According to r²SCAN+rVV10, the reaction SiH3CH3(g) → SiH3* + CH3* (dissociative adsorption) at two neighbouring atoms of a step's edge (bare Si and bare Si) on otherwise H-covered Si(001)-2×1 with unrebonded SB steps (4.73 nm² cell) has a d(Si–Si) at the TS (bond formed) of 3.11 Å, a d(C–Si) at the TS (bond formed) of 2.26 Å, a TS bond length of the Si–C bond that is cleaved of 2.03 Å and a lower bound on the magnitude of the imaginary frequency at the transition state of 298 cm^-1. According to r²SCAN+rVV10, the reaction SiH2Cl2(g) → SiH2Cl* + Cl* (dissociative adsorption) at the two atoms of one dimer (bare Si and bare Si) on otherwise H-covered Si(001)-2×1, with one As atom just under the site (2.36 nm² cell) has a d(Si–Si) at the TS (bond formed) of 2.69 Å, a d(Cl–Si) at the TS (bond formed) of 4.34 Å, a TS bond length of the Si–Cl bond that is cleaved of 2.10 Å and a lower bound on the magnitude of the imaginary frequency at the transition state of 33 cm^-1. At the r²SCAN+rVV10 level, the reaction SiH4(g) → SiH3* + H* (dissociative adsorption; SiH3 goes to the Si atom and H to the Ge atom) at the two atoms of one dimer (bare Si and bare Ge) on clean Si0.5Ge0.5(001)-(2×1) at the in-plane lattice constant of Si (−2.0% strain) (2.36 nm² cell) (remark: one random arrangement of the alloy) shows a d(Si–Si) at the TS (bond formed) of 2.75 Å, a d(H–Ge) at the TS (bond formed) of 1.69 Å, a TS bond length of the Si–H bond that is cleaved of 1.72 Å and a lower bound on the magnitude of the imaginary frequency at the transition state of 245 cm^-1. At the r²SCAN+rVV10 level, the reaction SiH3Cl(g) → SiH3* + Cl* (dissociative adsorption) at two neighbouring top atoms (bare Si and bare Si) on otherwise H-covered 4H-SiC(0001) (0.98 nm² cell) (remark: its electronic state is in doubt) shows a d(Si–Si) at the TS (bond formed) of 3.60 Å, a d(Cl–Si) at the TS (bond formed) of 2.86 Å, a TS bond length of the Si–Cl bond that is cleaved of 2.09 Å and a lower bound on the magnitude of the imaginary frequency at the transition state of 186 cm^-1. At the r²SCAN+rVV10 level, the reaction Si2H6(g) → Si2H5* + H* (dissociative adsorption) at the two atoms of one dimer (bare Si and bare Si) on clean Si(001)-2×1, with one P atom just under the site (2.36 nm² cell) shows a d(Si–Si) at the TS (bond formed) of 2.92 Å, a d(H–Si) at the TS (bond formed) of 1.60 Å, a TS bond length of the Si–H bond that is cleaved of 1.75 Å and a lower bound on the magnitude of the imaginary frequency at the transition state of 180 cm^-1. According to r²SCAN+rVV10, the reaction SiH4(g) → SiH3* + H* (dissociative adsorption) at the two atoms of one dimer (bare Si and bare Si) on clean (001)-oriented Si0.75Ge0.25 surface with a 2×1 surface unit cell (2.41 nm² cell) (remark: one random arrangement of the alloy) has a d(Si–Si) at the TS (bond formed) of 2.79 Å, a d(H–Si) at the TS (bond formed) of 1.61 Å, a TS bond length of the Si–H bond that is cleaved of 1.71 Å and a lower bound on the magnitude of the imaginary frequency at the transition state of 173 cm^-1. According to r²SCAN+rVV10, the reaction SiH2Cl2(g) → SiH2Cl* + Cl* (dissociative adsorption; SiH2Cl goes to the Si atom and Cl to the Ga atom) at the two atoms of one dimer (bare Si and bare Ga) on H/Si(001)-(2×1), H-covered everywhere but the reaction site (2.36 nm² cell) has a d(Si–Si) at the TS (bond formed) of 2.74 Å, a d(Cl–Ga) at the TS (bond formed) of 2.48 Å, a TS bond length of the Si–Cl bond that is cleaved of 2.22 Å and a lower bound on the magnitude of the imaginary frequency at the transition state of 103 cm^-1.